Simulation summary

Calculations on tetragonal BaGeMg in P4/nmm with DFT-r2SCAN yield a density of states N(E) averaged over approximately EF ± 0.4 eV of 0.117 states/eV per atom. With DFT-r2SCAN, we obtain for cubic Cr₂V in Fd-3m a ρ of 6.952 g/cc, an average nearest-neighbor distance of 2.492 Å, a lattice parameter a of 6.665 Å and a mean nearest-neighbour (NN) distance of vanadium for a coordination number of 16 of 2.794 Å. With r2SCAN+rVV10, we obtain for trigonal CaIrO₆Pt in P312 a formation enthalpy of -1.3 eV atom⁻¹. Calculations on stannite Cu2CdSiTe4 in I-42m with optB88-vdW yield a formation enthalpy of -0.2 eV atom⁻¹. With PBEsol+D3(BJ), we obtain for rhombohedral Cd₃HgS₃Se in R3m a formation enthalpy of -0.5 eV atom⁻¹. With N12, we obtain for Cd4S3Te in Cm (remark: without LO-TO splitting) a highest phonon wavenumber at q = 0 (without LO–TO splitting) of 272 1/cm. With PET-OMat-S (machine-learned potential), we obtain for rhombohedral GeS₂Sr in R-3m a C44 of 46.25 GPa, a Poisson's ratio (Hill) of 0.244, a longitudinal wave velocity of the polycrystalline aggregate of 5.095 km/s, a transverse acoustic velocity vT in polycrystalline form of 2.964 km/s and a θD from elastic constants of 338.3 K. Calculations on cubic AgGaIrTi in F-43m with DFT-HSE06 yield a density of states N(E) averaged over approximately EF ± 0.2 eV of 0.643 states/eV per atom and a mean carrier speed at the Fermi energy of 3.910 10⁵ m/s. With TASK, we obtain for SrZrO2Se in P4mm an electron effective mass of 0.50 m0. With rVV10, we obtain for orthorhombic O₈Si₂TiW in Imm2 (remark: doubtful: it includes the strain energy of another functional's geometry) a formation enthalpy of -2.6 eV atom⁻¹. With RPA@r2SCAN, we obtain for rhombohedral InO₂Sc in R-3m a formation enthalpy of -1.9 eV atom⁻¹. With DFT-r2SCAN, we obtain for rhombohedral S₃SeTl₃V in R3m a hole effective mass mh* harmonically averaged over directions of 0.898 m0, a highest zone-center phonon frequency of the computed cell of 471.4 1/cm and an E_mix (ref. Tl₃VS₄ and Tl₃VSe₄, both I-43m) of -1.309 meV atom⁻¹. Calculations on orthorhombic AlCo₄Ga₃Y₂ in Amm2 with MACE-MPA-0 (machine-learned potential) yield a GH of 37.38 GPa, a VRH Young's modulus of 99.62 GPa, a Poisson's ratio (Hill) of 0.332, a longitudinal wave velocity of the polycrystalline aggregate of 4.754 km/s, a transverse acoustic velocity vT in polycrystalline form of 2.382 km/s and a θD from elastic constants of 313.2 K. With DFT-PBEsol, we obtain for orthorhombic ordered Cs₀.₅K₀.₅S in Imm2 a static dielectric constant κ of 6. Calculations on tetragonal CaCu₂S₄Si in I-42m with DFT-HSE06 yield a calculated VBM–CBM gap of 3.1 eV. Calculations on Y2C electride in R-3m with r2SCAN+SOC yield a density of states N(E) averaged over approximately EF ± 0.2 eV of 0.774 states/eV per atom and a mean carrier speed at the Fermi energy of 2.349 10⁵ m/s. Calculations on cubic NiP₄Rh₃Ru₄ in P-43m with DFT-HSE06 yield a calculated VBM–CBM gap of 0.0 eV. Calculations on monoclinic AuBi₃Pt in P2₁/m with PET-OMat-S (machine-learned potential) yield a bulk modulus K of 44 GPa. With DFT-HSE06, we obtain for monoclinic K₂MgSTe₂Zn in Cm a calculated minimum direct energy gap of 3.030 eV. With DFT-r2SCAN, we obtain for MgNi4Sb in F-43m a lattice parameter a of 6.807 Å, a ρ of 8.018 g/cc and an average nearest-neighbor distance of 2.543 Å. Calculations on orthorhombic AgB₄Ba₂Ir₂Rh in C222 with DFT-r2SCAN yield a volume per atom of 18 Å^3/atom. Calculations on hexagonal AuBa in P6₃/mmc with TM yield a density of states N(E) averaged over approximately EF ± 0.2 eV of 0.660 states/eV per atom and a mean carrier speed at the Fermi energy of 4.521 10⁵ m/s. With DFT-PBEsol, we obtain for tetragonal Nb₄RuV in P4/mmm a volume per atom of 16 Å^3/atom. Calculations on tetragonal BaFPSr in P4/nmm with DFT-PBEsol yield a formation enthalpy of -2.0 eV atom⁻¹.